{"compound": "tetragonal AgCuPS4", "space_group": "I-4, tetragonal", "system": "under biaxial strain of +1.5% in the (001) plane, other dimensions fixed", "method": "r²SCAN", "remark": "doubtful: the average over energy may be far from the value at the Fermi level itself, and can even change the other way", "average DOS within approximately ±0.2 eV of the Fermi level [states/eV per atom]": 0.638}
{"compound": "monoclinic Ti10B5CSi4", "space_group": "Pm, monoclinic", "system": "uniaxial strain ∥ [100]: -0.5%", "method": "r²SCAN", "lattice parameter a [angstrom]": 5.434, "b-axis length [angstrom]": 3.139, "c-axis lattice parameter [angstrom]": 15.65, "density [g cm⁻³]": 4.114, "⟨dNN⟩ [angstrom]": 2.274, "shortest C nearest-neighbour distance [angstrom]": 2.105}
{"compound": "monoclinic H2VO3", "space_group": "C2/c, monoclinic", "system": "ferromagnetic", "method": "HSE06+D3(BJ)", "largest local magnetic moment (spin contribution) [μB]": 1.065}
{"compound": "Cu2Au3Sb", "space_group": "Cmmm", "method": "HSE", "formation enthalpy [eV atom⁻¹]": 0.01}